Calculated properties

- gas-phase DEA reaction IrO<sub>2</sub>F + e⁻ → IrOF + O⁻: PBE0-D3(BJ)//ωB97X-D3(BJ) (remark: not checked against measurements) minimum energy thermochemically required for the reaction at 0 K 2.91 eV
- N substituting for O in a stack of amorphous SiO<sub>2</sub> sandwiched between Ru(0001) electrodes, with 1.1 nm⁻² of excess O, 4.4 Å from the electrode's outer plane at interface 1, in the amorphous SiO2, at a site bonded to 2 Si, 10.5×10¹³ per cm²: LAK (remark: one site in one model; only its sign was checked against measurements) change in electron barrier height, ΔΦ<sub>B</sub>,n (positive = higher EWF) 1.74 eV
- bromine transfer from adsorbed CH<sub>3</sub>Br to the Si-terminated (10-11) surface of hexagonal MoSi<sub>2</sub> to form adsorbed CH<sub>3</sub>: rev-vdW-DF2 (remark: this method missed its lab check) forward activation barrier from the adsorbed reactant 0.75 eV, energy of the activated complex relative to the reactant in the gas phase 0.34 eV
- monoclinic ZrO<sub>2</sub>, Ga atom occupying a Zr lattice site: hybrid DFT (HSE06) (remark: the host's gap may be too narrow; not checked against measurements) (+/-) level relative to the valence band maximum 1.23 eV, (+/-) level's depth below the conduction band minimum 4.04 eV
- the gas-phase reaction Hacac → CH3C(O)CHC(CH2)OH + H, Hacac: acetylacetone (enol): PBE0-D3(BJ) (remark: not checked against measurements) ΔH_298K of reaction 368.8 kJ/mol, ΔrS at 298 K, 1 bar 109 J/(mol K)
- Si–Si bond rupture in aqueous medium with NH<sub>3</sub> as the etching species (silicon represented by the cluster SiH(SiH<sub>3</sub>)<sub>2</sub>–SiH<sub>3</sub>), 3 further explicit waters, etchant at 1 mol/L, direct path with no adduct: PBE0-D3(BJ)/SMD//B3LYP-D4 (remark: this method missed its lab check) Gibbs free energy of activation ΔG‡ at 25 °C for the greatest climb from the reactants or any previously reached minimum 147.6 kJ/mol, log10 of the per-bond transition state theory rate in s⁻¹ at 25 °C in 1 M etchant -13.1
- diamond cubic Si, Si self-interstitial, charge +2, Td symmetry: DFT (r2SCAN) ⟨d(Si–Si)⟩ over 4 Si neighbors of the defect Si (64-site cell, single k-point) 2.455 Å, net spin magnetic moment 0 μ_B
- the gas-phase reaction BiCl2(NHtBu) → BiCl2 + NHtBu: ωB97M-V//PBE0-D3(BJ) (remark: not checked against measurements) bond strength as the dissociation enthalpy at T = 298 K 214.6 kJ/mol, reaction Gibbs energy, Δ<sub>r</sub>G, at T = 298 K and p = 1 bar 158 kJ/mol, reaction Gibbs energy, Δ<sub>r</sub>G, at T = 500 K and p = 1 bar 118 kJ/mol, reaction Gibbs energy, Δ<sub>r</sub>G, at T = 700 K and p = 1 bar 78 kJ/mol
- zinc-blende ZnS(110), with one H2S for each top Zn, a third of them split into SH and H, reaction S-H* + HfCl4 → S-HfCl3* + HCl (first ligand exchange), 1.22 nm² cell: HSE06-D3(BJ)//r2SCAN+rVV10 (remark: not checked against measurements) ΔE<sub>ads</sub> before reaction (negative if bound) -1.26 eV, net reaction energy including product desorption, from separated reactants to separated products -0.34 eV, reaction energy at the most stable site found, from separated reactants to separated products -0.75 eV, E<sub>rxn</sub> with the gaseous product still adsorbed, relative to the separated reactants -0.56 eV, desorption energy of the volatile product 0.22 eV
- InCl<sub>2</sub>(OSiH<sub>3</sub>) → InCl<sub>2</sub> + SiH<sub>3</sub>O (gas phase): r2SCAN-D4//ωB97X-D3(BJ) (remark: not checked against measurements) D_0 3.43 eV
- Be-doped wurtzite ZnO with Be on 41.7% of cation sites, stress-free, one quasi-random Zn28Be20O48 cell: r2SCAN+rVV10 Q<sub>Bader</sub>(Zn), mean 1.28 e, Q<sub>Bader</sub>(Be), mean 1.76 e, Q<sub>Bader</sub>(O), mean -1.48 e
- gas-phase reaction SeH(OEt) → SeH(OH) + C2H4: PBE0-D3(BJ) magnitude of the imaginary vibrational frequency at the first-order saddle point 1567 cm^-1, internuclear distance of the partially broken C-H bond in the activated complex 1.395 Å, internuclear distance of the partially broken O-C bond in the activated complex 1.905 Å, r‡(O···H), forming 1.239 Å
- In (space group I4/mmm), body-centred tetragonal structure, in tension along [110], other stresses relaxed: DFT (r2SCAN) (remark: in r2SCAN the structure is unstable, or nearly so, even before it's strained) small-strain Young's modulus 18.3 GPa
- surface reaction CH(ad) → C(ad) + H(ad) on Mo(110) with coadsorbed oxygen at 10.7 atoms/nm², 1.12 nm² cell: harmonic transition-state theory on r2SCAN+rVV10//rev-vdW-DF2 (remark: the same calculation in rev-vdW-DF2 missed its lab check on clean surfaces' barriers; the layer has a lower arrangement that the search missed; the layer rearranges into a higher form than its reference, and a lower one may exist) log10 of the rate constant of the forward reaction in s⁻¹ at 200 °C 3.4, log10 of the rate constant of the forward reaction in s⁻¹ at 300 °C 5.1, log10 of the rate constant of the forward reaction in s⁻¹ at 400 °C 6.3
- Ru(0001) + 15.9 H/nm² (adsorbed on the bare surface), reaction H(g) → H(surface), 0.76 nm² cell: rev-vdW-DF2//r2SCAN+rVV10 (remark: r2SCAN+rVV10 missed its lab check) mean energy of reaction for building up this coverage from zero -2.98 eV
- amorphous oxide of In and Ga in the atomic ratio 3:1, In atom (bonded to 6 O; 3.45 Å from the defect) at interstitial H (charge +1; as a hydroxyl; nearest metals In at 2.4 Å, Ga at 2.6 Å, In at 2.7 Å, In at 2.9 Å and Ga at 3.2 Å): DFT (r2SCAN) (remark: such values missed their lab check, which had only other elements; a learned potential made the glass) ¹¹⁵In quadrupole coupling C_Q (eQV_zz/h) 155 MHz, η (EFG) 0.14
- the gas-phase dissociation CBr3I⁻ → CBr3 + I⁻: ωB97M-V//ωB97X-D3(BJ) (remark: not checked against measurements) energy change on dissociation at 0 K 0.49 eV
- GaInZnO<sub>4</sub> (space group R3m), B atom occupying an O lattice site, on the 3a site with 3 Ga neighbours at a mean 1.91 Å, in the growth that favours it most, with chemical potentials relative to the elements of -2.19 eV for B and -3.07 eV for O: r2SCAN with HSE06 band edges (remark: an unsure finite-size correction; not checked against measurements) ΔE<sub>f</sub>(q = +4) with the Fermi energy at the VBM -4.47 eV
- Σ21 (4-21)[11-2] symmetric tilt grain boundary in diamond-cubic C: DFT (r2SCAN) (remark: not checked against measurements) excess energy of the grain boundary per unit area 4.295 J/m^2, boundary excess volume V<sub>xs</sub> per unit area 0.16 Å
- amorphous In-Ga-Zn oxide (In:Ga:Zn = 4:2:3), O atom (neighbours Ga at 1.83 Å (which has 4 O), In at 2.11 Å (5 O), In at 2.14 Å (5 O)), defect-free, quenched sample 2, 1 eV broadening, energy scale calibrated to ZnO's measured peak: r2SCAN with half a core hole (remark: such values missed their lab check; a learned potential made the glass) O K-edge XANES onset energy at σ = 0.25 Mb 531.59 eV, center of gravity of the O K-edge absorption from 528 to 548 eV 538.41 eV, oxygen K-edge absorption peak energy (1st of 3 peaks) 532.7 eV, position of the 2nd of 3 oxygen K-edge absorption peaks 534.9 eV, O K-edge absorption peak energy (3rd of 3 peaks) 538.6 eV
- one Ag dopant at a first-layer Ir lattice site of the Ir(100) slab: rev-vdW-DF2 (remark: this method missed its lab check on pure metals; the real surface reconstructs, unlike this one) reaction energy ΔE for host + Ag(s) → Ag-substituted host + Ir(s) -0.17 eV, energy of the impurity at this site relative to the same kind of site 3.8 Å deep (negative means more stable here) -1.55 eV
- dissociation of gas-phase CHF<sub>2</sub>OCH<sub>3</sub>⁺ into CHF<sub>2</sub>OCH<sub>2</sub>⁺ and H, parent molecule: difluoromethyl methyl ether: ωB97M-V//ωB97X-D3(BJ) (remark: not checked against measurements) energy change on dissociation at 0 K 0.97 eV
- gaseous GeMe3(OAc)⁺, doublet, cation of: (acetato)trimethylgermane: ωB97X-D3(BJ) highest Hirshfeld spin population on one methyl ligand 0.77, Hirshfeld spin population on the acetato ligand 0.04
- O vacancy near the interfaces of HfO<sub>2</sub> over SiO<sub>2</sub> on Si(001), 0.3 Å into the Si from interface 1, the upper (001) face of Si against SiO2, total charge 0, reaction: Si-Si + H2O → Si-OH + H-Si: HISS (remark: one path at one site in one model; not checked against measurements) forward activation energy 3.54 eV, barrier height for the reverse reaction 1.85 eV, reaction energy 1.69 eV
- 1H-WS<sub>2</sub> monolayer, free-standing, with one top-side S point vacancy and one Ti atom, where it lands from below: r2SCAN+rVV10 (remark: this method missed its lab check) height above the mid-plane of the sheet -3.03 Å
- In-Ga-Zn oxide (amorphous, 3:1:2 metal atomic ratio), O atom (neighbours Ga at 1.86 Å (which has 4 O), Zn at 2.06 Å (4 O), In at 2.12 Å (3 O), In at 2.38 Å (6 O); 4.01 Å from the defect) at an O vacancy holding one H (charge 0; as H on metal; the missing O was bonded to 3 In; nearest metals In at 2.0 Å, In at 2.2 Å, In at 2.4 Å, Zn at 3.4 Å and Zn at 3.5 Å): LAK on r2SCAN geometries (remark: not checked against measurements; a learned potential made the glass; it may ionize in a larger cell; this form is never the stable one in HSE06) ¹⁷O Fermi contact term -108 MHz, ¹⁷O hyperfine tensor eigenvalue closest to zero -98.0 MHz, intermediate-magnitude principal value of the ¹⁷O hyperfine tensor -98.0 MHz, ¹⁷O HFC tensor principal value of greatest magnitude -128 MHz
- gaseous TaCl3(OiPr)⁻, singlet, anion of: trichloro(isopropoxo)tantalum: ωB97X-D3(BJ) θ<sub>max</sub>(Cl–Ta–O) 177 deg
- cassiterite (SnO<sub>2</sub>), P atom occupying a Sn lattice site: hybrid DFT (HSE06) (remark: a further charge may be stable; this method missed its lab check) upper limit of the stable charge-state range 1 e, lower limit of the stable charge states 0.00 e
- an isolated pair of neutral He and Pt atoms, lowest electronic state found, relative to the separate atoms: scalar-relativistic CCSD(T) (remark: not checked against measurements) interaction energy at a separation of 0.35 Å 700.5 eV, interaction energy at a separation of 0.4 Å 492.6 eV, interaction energy at a separation of 0.45 Å 352.3 eV, interaction energy at a separation of 0.5 Å 255.7 eV
- pristine (100) surface of TiN, reaction Zr(NMe2)4 → C8H23N4Zr* + H* (by C-H scission, on the surface's metal atoms; Zr(NMe2)4 = tetrakis(dimethylamido)zirconium) at a full inhibitor layer of aniline (bound by aniline → C6H6N* + ½ H2; 4.5 per nm²), 1.78 nm² cell: optB88-vdW//r2SCAN+rVV10 (remark: not checked against measurements; a higher saddle may lie on the way; an unconfirmed saddle) E<sub>TS</sub> − E(separated reactants) 2.15 eV, shift of the transition-state energy by the inhibitor, inhibited less uninhibited surface, each at its best site 4.14 eV
- Ge(OH)<sub>3</sub>–OGe(OH)<sub>3</sub> + H<sub>3</sub>O⁺(aq) (Ge–O acid hydrolysis, GeO<sub>2</sub> cluster model), 3 further explicit waters, etchant at 1 mol/L, associative path: PBE0-D3(BJ)/SMD//B3LYP-D4 (remark: this method missed its lab check; probably too high, as the hydronium must stay beside the bond) free energy of the product complex with respect to the isolated reactants at 25 °C 26.4 kJ/mol
- a free-standing (110) film of 8 cation layers cut from monoclinic (P21/c) HfO2, with 1 HCl taken up on each face per 38 Å² cell: r2SCAN+rVV10 (remark: not checked against measurements) Δd_1,2/d<sub>bulk</sub> (cation layers counted from the surface, average of both surfaces) -8.0 %, Δd_2,3/d<sub>bulk</sub> (cation layers counted from the surface, average of both surfaces) 3.4 %, Δd_3,4/d<sub>bulk</sub> (cation layers counted from the surface, average of both surfaces) -2.0 %, Δd_4,5/d<sub>bulk</sub> (cation layers counted from the surface, average of both surfaces) 1.3 %